We ran GGA-PBEsol on a (107) slab of Ta2Nb2Re3 (I4/mmm) and found that its specific surface energy is 3.2 J m⁻².
When a (100) slab of BPH4 (Pmma) is calculated with r²SCAN+rVV10, the specific surface energy is 0.1 J m⁻².
We ran r²SCAN+rVV10 on a (102) slab of Zn2AuAlTe4 (I-42m) and found that its specific surface energy is 0.4 J m⁻².
When a (010) slab of CdAlSiAs3 (Cc) is calculated with r²SCAN, the specific surface energy is 0.6 J m⁻².
We ran r²SCAN on a (311) slab of Ni2GaO4 (Fd-3m) and found that its specific surface energy is 1.5 J m⁻².
When a (11-20) slab of beryllium polonide (P63mc) is calculated with r²SCAN, the specific surface energy is 0.3 J m⁻².
When a (103) slab of tricalcium diborate (Pnnm) is calculated with r²SCAN, the specific surface energy is 0.8 J m⁻².
When a (110) slab of Ba3SrSc2Ta2O12 (P21/m) is calculated with r²SCAN, the specific surface energy is 1.2 J m⁻².
When a (103) slab of LiGaSn2N4 (I-42m) is calculated with r²SCAN, the specific surface energy is 1.9 J m⁻².
When the (01-12) surface of Co2Sn3Se3 (R-3) (no spin) is calculated with r²SCAN (remark: may be polar), the specific surface energy is 1.0 J m⁻².
When the (124) surface of LaY3Rh3PtSbTe3 (Amm2) is calculated with r²SCAN+rVV10 (remark: may be polar), the specific surface energy is 1.2 J m⁻².
We ran r²SCAN+rVV10 on a (100) slab of digallium pentatelluride (P4/mcc) and found that its specific surface energy is 0.2 J m⁻².
When a (0001) slab of PtTe (R-3m) is calculated with r²SCAN, the specific surface energy is 0.1 J m⁻².
We ran r²SCAN on a (10-17) slab of YbGa2N2 (P63/mmc) and found that its specific surface energy is 1.7 J m⁻².
We ran r²SCAN on the (310) surface of spinel MgGa2O4 (Fd-3m) and found that its specific surface energy is 1.4 J m⁻².
When a (100) slab of BeGaAsTe (Pna21) is calculated with r²SCAN+rVV10, the specific surface energy is 0.6 J m⁻².